Calculated properties

With r2SCAN molecular dynamics, we obtain for the recoil ejection of AlH from the surface of initially bare Al(111), then modified (added H: 3.6 per nm²) (kick along the outward normal to the group AlH as a whole, which has 6 Al-Al bonds to the surface and whose Al lies 1.61 Å below the highest atom, 0.83 nm² cell at 0 K, one trajectory after a recoil of 3.645 eV) a force on the AlH group directed back towards the surface at 10.19 fs of 0.38 eV/Å, a force on the AlH group directed back towards the surface at 21.2 fs of 1.12 eV/Å, a force on the AlH group directed back towards the surface at 33.24 fs of 1.69 eV/Å, a force on the AlH group directed back towards the surface at 46.35 fs of 1.64 eV/Å, a force on the AlH group directed back towards the surface at 61.75 fs of 1.18 eV/Å and a force on the AlH group directed back towards the surface at 85.95 fs of 0.58 eV/Å.